DFT results

When molybdenum(110) deposited on Ca-ended calcium titanate (010) (orthorhombic perovskite type) is calculated with r2SCAN+rVV10 with HSE06 band edges, the n-type barrier height is 0.344 eV.

When I41/amd ThSiO4(100) on R3m Sb2TeSe2(0001) is calculated with r2SCAN+rVV10 with HSE06 band edges, the valence band step from Sb2TeSe2 to ThSiO4 is -3.18 eV and the conduction band step from Sb2TeSe2 to ThSiO4 is 3.12 eV.

When a P4/mmm BaNb4O6(001)/F-43m cadmium sulfide (100) stack is calculated with r2SCAN+rVV10 (remark: this method failed a lab check: work of separation), the work of separation is 1.04 J/m².

When Pm-3m CsAu(110) on R-3m Ba3V2O8(01-15) is calculated with r2SCAN+rVV10 with HSE06 band edges, the valence band step from Ba3V2O8 to CsAu is 3.19 eV and the conduction band step from Ba3V2O8 to CsAu is -1.08 eV.

When La8Co (Fm-3m, cubic) is calculated with DFT-r2SCAN, the volume per atom is 36.2 Å³/atom.

When indium(101) deposited on potassium magnesium fluoride (110) (cubic perovskite type) is calculated with r2SCAN+rVV10 (remark: this method failed a lab check: a work of adhesion's change between two substrates), the work of separation is 0.340 J/m², the W_adh (upper limit 2 × metal surface energy) is 0.341 J/m² and the equilibrium wetting angle θ_eq is 110 °.

When P63/mmc MoSe2(0001) on F-43m InP(111)B, fit 2 is calculated with r2SCAN+rVV10, the work of separation is 0.362 J/m², the shortest film–substrate distance is 3.07 Å and the interface dipole potential is -0.416 eV.

When a Cmc21 Ag5SbS4(010)/F-43m aluminum phosphide (110) stack is calculated with r2SCAN+rVV10, the work of separation is 1.03 J/m², the shortest film–substrate distance is 2.30 Å and the interface dipole potential is 0.481 eV.

We ran r2SCAN+rVV10 on Pnma Ca2GeO4(101) on P63/mmc MoTe2(0001) and found that its work of separation is 0.361 J/m², its shortest film–substrate distance is 3.07 Å and its interface dipole potential is -0.680 eV.

We ran r2SCAN+rVV10 with HSE06 band edges on I4/mcm Nb5Ge3(101) on Fm-3m K2Te(111) (remark: this method failed a lab check: a barrier's change between two metals on one substrate) and found that its n-type barrier height is 0.319 eV and its p-type barrier height is 2.46 eV.

When LaScO3/Ba0.5Sr0.5TiO3 on NdScO3(001) is calculated with a dielectric-dependent hybrid+SOC (remark: this method failed a lab check: barrier for electrons), the conduction band step from LaScO3 to Ba0.5Sr0.5TiO3 is -2.62 eV.

We ran r2SCAN+rVV10 with HSE06 band edges on HfS2 on HfSe2 and found that its conduction band step from HfSe2 to HfS2 is -0.119 eV.